According to DD-PBE0 on HSE06 geometries, a nearest-neighbor C_N–B_Si pair in β-trisilicon tetranitride (P63/m, hexagonal) (charge -1, spin 1/2, on the N site with 3 Si at a mean 1.73 Å, about Cs symmetry, nucleus: Si with 3 N at 1.74 to 1.76 Å and 1 C at 1.82 Å, 1.82 Å from the atom with the most spin, mean of 2 alike) has a net unpaired spin inside the atomic Voronoi polyhedron of 0.027 electrons.

At the PBEsol on HSE06 geometries level, Zn on Al's site in α-Al2O3 (R-3c) (charge +1, spin 1, about C3 symmetry, nucleus: O with 3 Al at 1.90 to 1.99 Å and 1 Zn at 2.08 Å, with the most spin, mean of 3 alike) shows a Fermi contact hyperfine coupling a_iso of ¹⁷O of -8.70 MHz, an anisotropic part b of the ¹⁷O hyperfine interaction (A∥ = a_iso + 2b) of -20.5 MHz, a ¹⁷O CQ of -4.30 MHz and a net unpaired spin inside the atomic Voronoi polyhedron of 0.262 electrons.

At the r²SCAN+rVV10 level, wurtzite Al0.67Sc0.33N containing 16.7 at.% indium relative to total cations (0 GPa, Al24Sc16In8N48 quasirandom supercell, single configuration) shows an effective CN of N of 3.7 and a mean N bond length of 1.981 angstrom.

According to HSE06 on r²SCAN geometries, an O atom (bonded to 3 In and 1 Zn; 2.57 Å from the defect) at interstitial H (charge -1; as H on metal; nearest metals Ga at 1.6 Å, Zn at 1.8 Å, Ga at 2.9 Å, In at 3.0 Å and Ga at 3.2 Å) in amorphous InGaZnO4 (remark: such values missed their lab check; a learned potential made the glass; usually not the lowest form at this charge) has a NQCC C_Q for ¹⁷O of -2.25 MHz.

At the HSE06 on r²SCAN+rVV10 geometries level, a free-standing (101) slab of tetragonal (P42/nmc) HfO2 with 4 cation layers (indexed with a = 3.6 Å, b = 3.6 Å, c = 5.2 Å, no adsorbates) (remark: not checked against measurements) shows an E_surf (mean of both faces) of 1.20 J/m², a total energy relative to the bulk m-phase (P21/c) of 572.5 meV per cation, an E(parent bulk) − E(monoclinic P21/c bulk) of 154.7 meV per cation and an absolute value of the vacuum-level discontinuity across the film of 0.00 eV.

At the rev-vdW-DF2 level, SiHI3 adsorbed on Cu(111) (remark: this method missed its lab check on binding energies; some starts fell apart, so it may be short-lived) shows a harmonic ΔG_ads at 200 °C, 10 Pa of 0.41 eV, a harmonic ΔG_ads at 300 °C, 10 Pa of 0.67 eV and a harmonic ΔG_ads at 400 °C, 10 Pa of 0.92 eV.

At the RPBE + transition-state theory with a kT/h prefactor level, a silicon dangling bond back-bonded to three nitrogen atoms near the interface of Si3N4 on polar GaN faces (1.0 Å into the amorphous Si3N4 from interface 2, the N face, (000-1), of GaN against Si3N4, total charge 0, reaction: Si• + H2 → Si-H + H) (remark: one path at one site in one model; not checked against measurements) shows a log10 kf (kf in s⁻¹, ZPE-corrected) at 125 °C of 6.9 and a log10 kf (kf in s⁻¹, ZPE-corrected) at 400 °C of 9.6.

At the r²SCAN level, ZrO2:Ca (Pca2₁, 3.12% cation-site substitution, 1.56% of O sites vacant for charge balance) ((001) thin film, in-plane biaxial strain +1%, one Zr31CaO63 quasirandom supercell, homogeneous ferroelectric switching along the Pbcm path in which O²⁻ penetrates the cation planes) (remark: the same calculation in r2SCAN+rVV10 missed its lab check; real films switch at far lower fields) shows an intrinsic coercive field from the maximum slope of the switching path, forward of 15.5 MV/cm and an intrinsic coercive field for backward switching, from the steepest slope of the energy path of 15.5 MV/cm.

At the PBEsol level, HfO2:Ba (Pca2₁, 3.12% cation-site substitution, 1.56% of O sites vacant for charge balance) ((001)-oriented film at -3% biaxial strain, single Hf31BaO63 special quasirandom structure) (remark: not checked against measurements) shows an average low-frequency dielectric constant at constant strain of 20.6, an out-of-plane static dielectric constant at fixed strain of 22.5, an orientationally averaged ε∞ of 5.16, an ε11^S (static, a = long axis) of 18.3, a static dielectric constant along b at fixed strain of 21.0 and a static dielectric constant parallel to the polarization axis c at constant strain of 22.5.

According to HSE06, an O vacancy occupied by a single H atom in amorphous In-Ga-Zn-O (In:Ga:Zn = 2:1:3) (remark: a learned potential made the glass; not checked against measurements; the RPA puts such levels lower in energy; leaves out sites that trap nothing; some of its traps are shallow in r2SCAN, and may ionise in a larger cell) has a standard deviation of the (+1/-1) charge transition level over sites of 0.27 eV and a standard deviation among sites of the charge-state transition level (+1/-1), after any energetically downhill hop in either charge state of 0.31 eV.

At the r²SCAN-D4//ωB97X-D3(BJ) level, the gas-phase formation of SiHCl2OCH3 and H2 from SiH2Cl2 and CH3OH by protonolysis shows a 298 K reaction enthalpy of -114.4 kJ mol⁻¹.

According to ωB97M-V/C-PCM//B3LYP-D4, aqueous Si-Ge oxidation by CH3CO3H (SiGe cluster model: Si(GeH3)3-GeH3) (one-step oxidation pathway at c_etchant = 1 M, model with 3 additional explicit H₂O) (remark: this method missed its lab check) has a complexation free energy at 25 °C (reactant complex minus separated reactants) of 40.8 kJ mol⁻¹, a Gibbs energy of the transition state relative to the separated reactants (Si-O forms, Ge-O forms, Si-Ge breaks, O-O breaks and H transfer, 25 °C) of 138.7 kJ/mol and a product-complex free energy at 25 °C, referenced to the free reactants of -363.8 kJ mol⁻¹.